Computed values

Compound & Space group & Case & Functional & Remark & Cell spin magnetic moment [μB] & Largest atomic spin magnetic moment [μB] \\
\hline
2H-MoSe2 & P63/mmc & Ge substituting for Mo, 1 in 8 & r²SCAN+D3(BJ) & doubtful: the moment doesn't fit the electron count, so bands are partly filled on this k-mesh & 1.022 & 0.254 \\
zinc telluride & - & Hf$_{\mathrm{Zn}}$ center, 1 in 16 & WC & doubtful: the moment doesn't fit the electron count, so bands are partly filled on this k-mesh & 1.75 & 1.239 \\
Ba$_{2}$ZnAsSb & P2$_{1}$/m, no. 11 & Se$_{\mathrm{As}}$ center, 12.5% Se & r2SCAN & doubtful: the moment doesn't fit the electron count, so bands are partly filled on this k-mesh & 0.822 & 0.034 \\
ScBiS$_{3}$ (scandium bismuth sulfide) & P2$_{1}$/m, no. 11 & P$_{\mathrm{S}}$ center (next to 3 Bi), 1 in 24 & PBEsol & doubtful & 0.446 & 0.095 \\